Calculated properties

At the r2SCAN meta-GGA level, MgRhIrGa [F-43m] shows a 4p-projected electron count per Ga site in the occupied bands of 2.4 and a band center ε_4p − E_F of occupied Ga states of -3.84 eV.
At the r2SCAN meta-GGA level, Pd4Ag3Bi [I4/mmm] shows an interband imaginary permittivity ε″ at 3 eV of 8.7 and an interband imaginary permittivity ε″ at 5 eV of 6.3.
At the r2SCAN meta-GGA level, Ni7AsP2 [I4/mmm] shows an electric field gradient V_zz at As of 0.43 ×10²¹ V/m², an EFG asymmetry parameter η at the As site of 0.00, an absolute value of eQV_zz/h at the arsenic nucleus of 3.20 MHz, a frequency of the uppermost As NQR line of 1.60 MHz, an electric field gradient V_zz at P of 1.17 ×10²¹ V/m² and an EFG asymmetry parameter η at the P site of 0.00.
According to r2SCAN meta-GGA, Na4Np3PuS8 [R-3m] has an effective mass of conduction electrons within the a–b plane of 3.8 mₑ.
At the r²SCAN+rVV10 level, Sr2Ca2Bi2O [I4/mmm] shows a B_0 of 47 GPa.
According to r²SCAN+rVV10, ordered In0.5Al0.5Sb [P-4m2] has an average atomic basin volume of indium from Bader analysis of 26.8 Å3, an average atomic basin volume of aluminum from Bader analysis of 10.6 Å3 and an average atomic basin volume of antimony from Bader analysis of 44.8 Å3.
According to r2SCAN meta-GGA, Li2BeF4 [R-3] has a K/μ of 2.91, a longitudinal acoustic velocity of 6.00 km/s, a transverse wave speed c_T of 2.91 km/s, a Debye velocity of 3.27 km/s, a Debye temperature θ_D of 442 K and a minimum lattice thermal conductivity of 1.4 W/m-K.
At the r2SCAN meta-GGA level, CsCl-type NdMg shows a reflectance at a wavelength of 450 nm of 56 %, a reflectance at a wavelength of 550 nm of 60 %, a reflectance at a wavelength of 633 nm of 61 % and a reflectance at a wavelength of 650 nm of 60 %.